* InTi (#74): r2SCAN (remark: doubtful: it includes the strain energy of another functional's geometry) ΔH_mix from the P63/mmc end members Ti and In -181.8 meV atom⁻¹
* Ga2AlN3 (P3m1), (11-20) surface, 6.4 Å film: HSE06 electron affinity χ 3.57 eV
* beta-Ga2O3 (C2/m), (100) surface, 6.0 Å film: revPBE (remark: doubtful: it includes the strain energy of another functional's geometry) γ_surf 0.33 J/m^2
* (001)-oriented NbTi2N3 surface (#139), 19.4 Å thin film: PBEsol workfunction 3.18 eV
* LaTe3, neutral La-site vacancy in a sheet, 32-atom simulation cell: PBEsol vertical distance between the top and bottom atoms 7.850 Å, avg. 1NN radial relaxation around the defect (+ outward, − inward) -0.107 Å, displacement d_max of the most displaced host atom 0.643 Å
* Hg2Cd4S5Te (#1), neutral S-site vacancy (site 3 of 5), 24-atom supercell, elemental reference states: PBE defect formation energy 1.34 eV
* MnPd2Li (Fm-3m), neutral Li vacancy, 32-atom cell: optB88-vdW DOS near EF (about ±0.4 eV) 0.327 states/eV per atom, spin polarisation near the Fermi level -13.04 %, maximum site-projected spin moment 3.783 Bohr magnetons
* (001)-oriented CrB-type NiB surface, 10.4 Å thin film: PBEsol DOS near EF (about ±0.2 eV) 0.285 states/eV per atom
* AlMgSi4 (#10): PBEsol (remark: doubtful) DOS near EF (about ±0.4 eV) 0.243 states/eV per atom, MgSi2–AlSi2 mixing energy (R-3m endmembers as reference) 11.62 meV atom⁻¹
* (11-20)-oriented Cd5S3Se2 surface (#160), 4.2 Å thin film: SCAN (remark: doubtful: it includes the strain energy of another functional's geometry) γ_surf 0.35 J/m^2
* Sc3InN4 (P4/mmm), C substituting for N (next to 1 In and 5 Sc), 1 in 16: r2SCAN (remark: doubtful: the moment doesn't fit the electron count, so bands are partly filled on this k-mesh) computed largest gap near EF 0.353 eV, computed ε(lowest unoccupied) − ε(highest occupied) 0.000 eV
* Ti2SrBaO6 (#160), P at the O position (5-fold site), 1-in-18 replacement: r²SCAN0 (remark: doubtful) total spin magnetic moment of the cell 0.111 Bohr magnetons, maximum site-projected spin moment 0.041 Bohr magnetons
* Mg4Cd4Se3Te5 (#6): GLLB-SC average electron effective mass 0.18 m₀
* (100)-oriented Ga2Zr3 surface (#127), 7.4 Å thin film: PBE workfunction 3.72 eV
* Sb2Ge3O9 (#176), two-dimensional structure, 1-layer-thick film: r²SCAN+rVV10 (remark: doubtful: it includes the strain energy of another functional's geometry) formation enthalpy -1.59 eV/atom
* (11-20)-oriented AlCu2Ni surface (#156), 8.0 Å thin film: MACE-MPA-0 (machine-learned potential) γ_surf 1.43 J/m^2
* In3Ga2AlP6 (Pm): optB88-vdW orientationally averaged effective hole mass (harmonic average) 0.181 m₀
* ScSbSe2Te (#160), two-dimensional structure, 1-layer-thick film: optB88-vdW (remark: doubtful) electron affinity χ 5.18 eV
* (010)-oriented Al5Cu2 surface (#2), 11.3 Å thin film: WC (remark: doubtful: it includes the strain energy of another functional's geometry) γ_surf 1.10 J/m^2
* (100)-oriented Li3PS4 surface (#121), 5.5 Å thin film: PW91 electron affinity χ 3.00 eV
* anatase-type ZrO2 (I41/amd), (001) surface, 8.0 Å film: HSE06@PBE ionization potential 7.15 eV
* TiSiO4 (#150): rigid-ion Morse (force field) cell volume per atom 18.8 A^3/atom
* Ga5CoY (#123), Zr at the Y position, 1-in-4 replacement: r2SCAN DOS near EF (about ±0.4 eV) 0.316 states/eV per atom
* (010)-oriented Al3Cu2 surface (#12), 17.5 Å thin film: PBE+D3(BJ) computed E_gap 0.00 eV
* (001)-oriented layered perovskite MnK2F4 surface, 13.1 Å thin film: PBEsol ⟨dNN⟩ 2.253 Å, vertical distance between the film's topmost and bottommost nuclei 10.72 Å, minimum nearest-neighbour distance 2.069 Å
* YLuO3 (P3m1), (11-20) surface, 3.6 Å film: HSE06@PBE ionization potential 5.98 eV
* In2NAs (#160), Sn at the In position (3-fold site), 12.5% Sn doping: PBEsol cell parameter a 3.896 Å, c-axis length 19.65 Å, average distance from the dopant site to its 3 nearest neighbors 2.273 Å, ΔV_atom/V_atom 1.151 %
* (110)-oriented TiHfO4 surface (#26), 10.7 Å thin film: PBE electron affinity χ 4.30 eV
* (110)-oriented AlN surface (#216), 4.7 Å thin film: PBE electron affinity χ 3.58 eV; vs measured: AlN (wurtzite, P63mc): electron affinity 1.9 eV (298 K)
* (100)-oriented Cu2Sb-type AlMnGe surface, 3.8 Å thin film: PBEsol workfunction 4.53 eV
* Ga2NAs (#156), Ge at the As position (site 1 of 2), 12.5% Ge doping: PBEsol+D3(BJ) computed ε(lowest unoccupied) − ε(highest occupied) 0.000 eV
* Sn5Si (#164), neutral Si on the Sn site (site 2 of 5), in the tin-rich limit, using a cell of 36 atoms: PBEsol defect formation energy -0.20 eV